Computed values

r²SCAN on r²SCAN+rVV10 geometries run on Mo(110), with half a layer of O in threefold hollows (2×1), surface Mo atom (bonded to O and 10 Mo, and to N of the adsorbate; 1.0 Å below the adsorbate-free surface's top heavy atom) beside intact adsorbed HNMe2, coverage 0.89 per nm² finished: Bader charge of Mo (ground state) = 0.56 e, Bader charge of Mo (with the core hole, counting its charge) = 0.12 e